Computed values

| crystal | space group | method | remark | result |
|---|---|---|---|---|
| Y2MnAlC | No. 123 | r2SCAN | - | unscreened Drude plasma frequency ħω_p 3.06 eV; minimum Drude plasma frequency over polarization directions 2.60 eV; energy of the lowest-lying plasmon 14.17 eV; absorptance averaged over the solar spectrum in the opaque limit 49 %; visible transmittance T_vis at a film thickness of 10 nm 24 %; width of the energy range where the principal components of Re ε differ in sign 0.00 eV |
| NbCoIrGa | F-43m | r2SCAN | - | enthalpy of formation -0.50 eV per atom |
| Sr2CaRh4Sn3 | No. 115 | r2SCAN | - | Vzz(Sr) -2.13 ×10²¹ V/m²; EFG asymmetry parameter η at the Sr site 0.66; size of the Sr NMR quadrupolar coupling CQ 15.7 MHz; maximum strontium nuclear quadrupole resonance (NQR) frequency 2.52 MHz; Vzz(Ca) 3.36 ×10²¹ V/m²; EFG asymmetry parameter η at the Ca site 0.00 |
| Sr2YCu2CoO7 | No. 69 | r2SCAN+U | - | opposite-spin valence band edge below the VBM 0.06 eV; CBM offset between the two spin channels 0.01 eV |
| VIr2Zn | No. 123 | r2SCAN | metallic, and in good metals electrons carry most of the heat | B/G ratio 2.31; P-wave velocity VP 5.07 km/s; transverse elastic wave velocity vt 2.65 km/s; average elastic wave velocity vm 2.97 km/s; Debye temperature TD 369 K; amorphous limit of the lattice thermal conductivity 1.0 W m⁻¹ K⁻¹ |
| Mg6PdCu2 | Immm | r2SCAN | - | DOS at the Fermi level 0.38 per eV per atom |
| Fe(NH3)2C2O4 | No. 15 | r2SCAN+U+rVV10 | - | antiferromagnetic ordering temperature 4.1 K; molecular-field ordering temperature 19 K; paramagnetic Curie–Weiss temperature -19 K; magnon energy bandwidth 2.5 meV; spin-wave velocity along the fastest direction 1.7 km/s; minimum magnon velocity v_min 0.20 km/s |
| Sm2Al3Ge4 | Cmce | r2SCAN | - | bulk modulus K 81 GPa |
| Sr2YNi2GaO7 | No. 46 | r2SCAN+U | - | Vzz(Sr) -3.86 ×10²¹ V/m²; EFG asymmetry parameter η at the Sr site 0.75; size of the Sr NMR quadrupolar coupling CQ 28.5 MHz; maximum strontium nuclear quadrupole resonance (NQR) frequency 4.52 MHz; Vzz(Y) -3.16 ×10²¹ V/m²; EFG asymmetry parameter η at the Y site 0.06 |
| Li6U2ZrN6 | No. 162 | r2SCAN | - | maximum spin moment within an atomic sphere 1.52 μB |
| LuPdSn | No. 189 | r2SCAN | - | Fermi-level DOS including spin-orbit effects 0.38 per eV per atom |
| HfTe3 (hafnium tritelluride) | No. 63 | r2SCAN+rVV10 | - | enthalpy of formation -0.72 eV per atom |
| PdTeO4 | P21/c | r2SCAN | - | Pd spin moment magnitude (with SOC) 1.17 μB |
| Rb2ThI2Cl4 | No. 139 | r2SCAN+rVV10 | - | ab-plane hole mass 4.4 mₑ; m*h,∥c 1.2 mₑ |
| Ni5RuZn4 | No. 123 | r2SCAN | - | unscreened Drude plasma frequency ħω_p 4.80 eV; minimum Drude plasma frequency over polarization directions 4.23 eV; energy of the lowest-lying plasmon 13.18 eV; plasmonic FOM (−Re ε/Im ε) at 633 nm 0.46; absorptance averaged over the solar spectrum in the opaque limit 32 %; visible transmittance T_vis at a film thickness of 10 nm 23 % |
| Ti2NbGe | P4/mmm | r2SCAN | - | Ti 3d orbital occupancy per atom 2.9; occupied Ti 3d band centre relative to EF -1.37 eV; Nb 4d orbital occupancy per atom 4.4; occupied Nb 4d band centre relative to EF -1.47 eV; Ge 4s orbital occupancy per atom 1.4; occupied Ge 4s band centre relative to EF -9.03 eV |